First-principles data

We ran r2SCAN meta-GGA on the Ti_{Ga}–Ca_{Ga} pair in β-gallium oxide (C2/m, monoclinic) (charge 0, on the Ga site with 6 O at 1.94 to 2.07 Å, atom: Ca with 6 O at 2.15 to 2.35 Å, part of the defect) and found that its Ca Bader charge q (ground state) is 1.55 e.

We ran ωB97X-D3(BJ) on the saddle point for the gas-phase OsO4 + N2H4 → OsO3(NH2NH)(OH) addition (along the singlet reaction coordinate) and found that its unsigned imaginary frequency νi is 1215 cm^-1 and its sum of Hirshfeld atomic charges Σq over the fragment from reactant 1 is -0.13 e.

We ran rev-vdW-DF2 on the elementary step CH3CHCH2* + * → CH2CHCH2* + H* on Rh(100) and found that its d(C–H) at the transition state for the bond being cleaved is 1.38 Å, its magnitude of the imaginary frequency at the transition state in the rigid-slab approximation is 530 cm^-1, its Q_ads^TS (Bader, net) is -0.03 e and its ZPE(TS) − ZPE(reactant state) is -0.10 eV.

We ran ωB97M-V/C-PCM//B3LYP-D4 on HF-induced Si-Br cleavage in Si(SiH3)3-Br (halogen-etched Si cluster model, aqueous) (1 extra explicit H2O, etchant concentration 1 mol/L, stepwise via adduct) (remark: this method missed its lab check; the change with temperature is unreliable) and found that its log10 of the pseudo-first-order Eyring rate constant per bond in s⁻¹ at 80 °C and 1 mol/L etchant is 4.8.

When Cr diffusion via vacancies in ZrSi2 (zirconium disilicide) (Cmcm, orthorhombic) (Zr-site substitution with a V_Zr partner, c < a < b setting) is calculated with RPBE on r2SCAN geometries, the μ(Cr) in the lowest-energy state is 1.95 μ_B.

When the bimolecular oxidative-addition reaction between Ir(CH2CHCH2)(CO)2(g) and H2O(g) producing IrH(CH2CHCH2)(OH)(CO)2(g) is calculated with ωB97X-D3(BJ), the ΔS‡(298 K, 1 bar) relative to separated reactants on the singlet surface is -151.5 J/(mol K) and the ΔZPVE from the separated reactants to the singlet TS is -0.9 kJ mol⁻¹.

When wurtzite ZnO with Cd on 8.33% of the cation sites ((0001) film at -1% biaxial strain, one quasi-random Zn44Cd4O48 cell) is calculated with r2SCAN meta-GGA (remark: not checked against measurements), the c-axis longitudinal acoustic velocity with piezoelectric stiffening is 6.43 km/s.

When ZnO (P63mc) with Mo on 6.25% of the Zn sites (2.6×10²¹ cm⁻³) (periodic array of neutral dopants, at the undoped r2SCAN lattice, site symmetry m, no spin-orbit coupling) is calculated with LAK on r2SCAN geometries (remark: not checked against measurements; another form is close in energy, and other methods may prefer it), the Fermi level position above the conduction band edge of the undoped host in the rigid-band approximation (RBA) at the same electron count is 1.737 eV and the density of states at the Fermi energy for a rigid-band model of the pristine host with equal electron density is 3.3e+21 per eV per cm³.

We ran r2SCAN meta-GGA on a freestanding 0.67-nm-thick (100)-oriented thin film of NbP (niobium phosphide) (I4_1md, tetragonal) (thickness: 4 atomic layers, adsorbate: N (ordered, top side only), coverage: 2.6 atoms/nm²) (remark: magnetic here, unlike the bulk, perhaps spuriously; functionals differ widely on its moments) and found that its max. site magnetic moment is 0.36 μ_B, its lowest site magnetic moment (largest moment taken as positive) is -0.10 μ_B and its net total of the atom-resolved magnetic moments (17-atom cell) is 0.33 μ_B.

When CCHCHCCCHCHC/Ir(100) is calculated with RPBE//rev-vdW-DF2 (remark: the same calculation in rev-vdW-DF2 missed its lab check), the formation energy (reference species: CH4(g), H2(g)) is 9.95 eV.

We ran r2SCAN meta-GGA on amorphous Cu50Ta50 with one added In atom (starting positions at the largest voids, after relaxation, mean over sites) (remark: this method missed its lab check; a learned potential made the glass; single hops understate the barrier to diffusion) and found that its min Em (single hop) is 1.11 eV.

We ran PBEsol on HSE06 geometries on Pd on Zr's site in monoclinic ZrO2 (P21/c) (charge +1, spin 1/2, about C1 symmetry, nucleus: Zr with 7 O at 2.05 to 2.36 Å, 2.36 Å from the atom with the most spin) (remark: a lower, rearranged state exists) and found that its net unpaired spin inside the atomic Voronoi polyhedron is -0.009 electrons.

When Ti(CH3)Cl3* + SiCl3* → Ti(CH3)Cl2* + SiCl4* on Si/Ti-terminated C54-phase TiSi2(131), indexed in the a < b < c setting is calculated with RPBE//rev-vdW-DF2 (remark: this method puts whole depositions too far uphill), the reaction energy with each species adsorbed separately is 1.03 eV.

When a Ta_{Al} center in α-alumina (R-3c, rhombohedral) (total magnetic moment 1 μB for q = +1 and 2 μB for q = 0) is calculated with HSE06 hybrid DFT (remark: such barriers missed their lab check, and real ones can be far lower), the electron capture barrier Eb (classical, CCD, initial charge state q = +1) is 0.44 eV and the Marcus activation energy for electron capture by the defect in charge state +1 is 0.43 eV.

We ran HSE06 hybrid DFT on a Nb_{Ga} center in zincblende gallium phosphide (most favourable atomic arrangement for each defect charge) (remark: not checked against measurements) and found that its lowest of the three principal elastic dipole components, charge +1, Fermi level pinned to the VBM (positive = lattice dilation) is 4.0 eV, its elastic dipole P_mid (intermediate eigenvalue, positive for outward expansion of the crystal), charge +1, EF = VBM is 4.0 eV and its largest principal value of the elastic dipole tensor in charge state +1 with the Fermi level at the VBM (positive for lattice expansion) is 5.9 eV.

When a C atom (in a molecule with no bond to the surface; bonded to H and 2 C; one of 4 alike) of intact adsorbed benzotriazole on α-cristobalite SiO2 (101) with silanol number αOH = 4.9 nm⁻² (single silanols) (surface concentration Γ = 0.61 nm⁻²) is calculated with r2SCAN ΔSCF on r2SCAN+rVV10 geometries (remark: not checked against measurements), the core-level C 1s binding-energy shift (relative to C bonded to H and 2 C in gaseous benzotriazole, a mean over 4 such atoms) is -0.03 eV, the initial-state part of the C 1s shift (relative to C bonded to H and 2 C in gaseous benzotriazole, a mean over 4 such atoms) is 0.55 eV and the final-state (screening) part of the C 1s shift (relative to C bonded to H and 2 C in gaseous benzotriazole, a mean over 4 such atoms) is -0.58 eV.